gas-phase dissociation ZnH(OMe) → Zn(OMe) + H | CCSD(T)//ωB97X-D3(BJ) (remark: not checked against measurements) | bond dissociation energy at 0 K: 3.47 eV
unimolecular decomposition of CCl2I(g) to CClI(g) and Cl(g) | PBE0-D3(BJ)//ωB97X-D3(BJ) (remark: not checked against measurements) | bond dissociation energy at 0 K: 3.22 eV
the gas-phase dissociation SiPhCl2 → SiCl2 + Ph | r²SCAN-D4//ωB97X-D3(BJ) (remark: not checked against measurements) | bond dissociation energy at 0 K: 2.55 eV
vapor-phase Co(CO)2(NO)(PH3) splitting into neutral Co(CO)2(PH3) and NO fragments | PBE0-D3(BJ)//ωB97X-D3(BJ) (remark: not checked against measurements) | bond dissociation energy at 0 K: 1.96 eV
the gas-phase dissociation C2HF5 → C2F5 + H, parent molecule: pentafluoroethane | ωB97M-V//ωB97X-D3(BJ) (remark: not checked against measurements) | bond dissociation energy at 0 K: 4.37 eV
the gas-phase dissociation CH2Ph → Ph + CH2, parent molecule: benzyl radical | PBE0-D3(BJ)//ωB97X-D3(BJ) (remark: not checked against measurements) | bond dissociation energy at 0 K: 5.26 eV
the gas-phase dissociation GaMe(OH2) → Ga(OH2) + CH3 | B2GP-PLYP-D3(BJ)//ωB97X-D3(BJ) (remark: not checked against measurements) | bond dissociation energy at 0 K: 2.64 eV
gas-phase CrBr homolysis to Cr and Br | B2GP-PLYP-D3(BJ)//ωB97X-D3(BJ) (remark: not checked against measurements; includes a large, rough spin-orbit shift) | bond dissociation energy at 0 K: 3.32 eV
gas-phase dissociation HfF2(NMe2) → HfF2 + NMe2 | ωB97M-V//ωB97X-D3(BJ) (remark: not checked against measurements; the spin-orbit correction may lower a closed shell slightly too much) | bond dissociation energy at 0 K: 3.80 eV
unimolecular decomposition of ZrClBr3(g) to ZrBr3(g) and Cl(g) | B2GP-PLYP-D3(BJ)//ωB97X-D3(BJ) (remark: not checked against measurements) | bond dissociation energy at 0 K: 4.94 eV
gas-phase dissociation WEtCl5 → WEtCl4 + Cl | PBE0-D3(BJ)//ωB97X-D3(BJ) (remark: not checked against measurements) | bond dissociation energy at 0 K: 1.98 eV
unimolecular decomposition of GaOF(g) to GaO(g) and F(g) | r²SCAN-D4//ωB97X-D3(BJ) (remark: not checked against measurements) | bond dissociation energy at 0 K: 4.63 eV
gas-phase dissociation 2-C4F6 → CF3CCCF2 + F, parent molecule: hexafluoro-2-butyne | ωB97M-V//ωB97X-D3(BJ) (remark: not checked against measurements) | bond dissociation energy at 0 K: 4.90 eV
unimolecular decomposition of CoCl2(NH2)(g) to CoCl(NH2)(g) and Cl(g) | PBE0-D3(BJ)//ωB97X-D3(BJ) (remark: not checked against measurements) | bond dissociation energy at 0 K: 2.36 eV
vapor-phase Mn(O2CH)2 splitting into neutral Mn(O2CH) and O2CH fragments | r²SCAN-D4//ωB97X-D3(BJ) (remark: not checked against measurements) | bond dissociation energy at 0 K: 4.55 eV
unimolecular decomposition of NClBr(g) to NBr(g) and Cl(g) | r²SCAN-D4//ωB97X-D3(BJ) (remark: not checked against measurements) | bond dissociation energy at 0 K: 2.12 eV
gas-phase MnI homolysis to Mn and I | ωB97M-V//ωB97X-D3(BJ) (remark: not checked against measurements; includes a large, rough spin-orbit shift) | bond dissociation energy at 0 K: 1.97 eV
unimolecular decomposition of NHBr2(g) to NBr2(g) and H(g) | ωB97M-V//ωB97X-D3(BJ) (remark: not checked against measurements) | bond dissociation energy at 0 K: 3.53 eV
gas-phase dissociation Sb(iPr)Cl2 → SbCl2 + iPr | ωB97M-V//ωB97X-D3(BJ) (remark: not checked against measurements) | bond dissociation energy at 0 K: 2.28 eV
gas-phase dissociation AsCl2(SMe) → AsCl(SMe) + Cl | CCSD(T)//ωB97X-D3(BJ) (remark: not checked against measurements) | bond dissociation energy at 0 K: 3.17 eV
the gas-phase dissociation Si(CF3) → Si + CF3 | r²SCAN-D4//ωB97X-D3(BJ) (remark: not checked against measurements) | bond dissociation energy at 0 K: 2.66 eV
gas-phase dissociation Hf(OiPr)3 → Hf(OiPr)2 + OiPr | ωB97M-V//ωB97X-D3(BJ) (remark: not checked against measurements) | bond dissociation energy at 0 K: 4.83 eV
gas-phase dissociation MeCN → CMe + N, parent molecule: acetonitrile | B2GP-PLYP-D3(BJ)//ωB97X-D3(BJ) (remark: not checked against measurements) | bond dissociation energy at 0 K: 9.23 eV
gas-phase dissociation MgCp(NHMe) → MgCp + NHMe | PBE0-D3(BJ)//ωB97X-D3(BJ) (remark: not checked against measurements) | bond dissociation energy at 0 K: 2.94 eV
gas-phase dissociation SiMe2(NMe2)2 → SiMe2(NMe2) + NMe2 | PBE0-D3(BJ)//ωB97X-D3(BJ) (remark: not checked against measurements) | bond dissociation energy at 0 K: 3.88 eV
gas-phase dissociation OEt → MeCHO + H, parent molecule: ethoxyl radical | B2GP-PLYP-D3(BJ)//ωB97X-D3(BJ) (remark: not checked against measurements; a structure keeps a stray imaginary mode) | bond dissociation energy at 0 K: 0.61 eV
the gas-phase dissociation YCl2(SH) → YCl(SH) + Cl | ωB97M-V//ωB97X-D3(BJ) (remark: not checked against measurements) | bond dissociation energy at 0 K: 5.42 eV
gas-phase dissociation SiCpCl3 → SiCpCl2 + Cl | PBE0-D3(BJ)//ωB97X-D3(BJ) (remark: not checked against measurements) | bond dissociation energy at 0 K: 4.64 eV
gas-phase dissociation Si(NMe2)3(OiPr) → Si(NMe2)2(OiPr) + NMe2 | B2GP-PLYP-D3(BJ)//ωB97X-D3(BJ) (remark: not checked against measurements) | bond dissociation energy at 0 K: 4.27 eV
vapor-phase ZrCl3(NCO) splitting into neutral ZrCl3 and NCO fragments | PBE0-D3(BJ)//ωB97X-D3(BJ) (remark: not checked against measurements) | bond dissociation energy at 0 K: 4.99 eV
gas-phase dissociation RhCp(CO)(PF3) → RhCp(CO) + PF3 | B2GP-PLYP-D3(BJ)//ωB97X-D3(BJ) (remark: not checked against measurements; a ground state's spin is unsure) | bond dissociation energy at 0 K: 2.64 eV
gas-phase dissociation Sn(O)Me → SnMe + O | r²SCAN-D4//ωB97X-D3(BJ) (remark: not checked against measurements) | bond dissociation energy at 0 K: 3.95 eV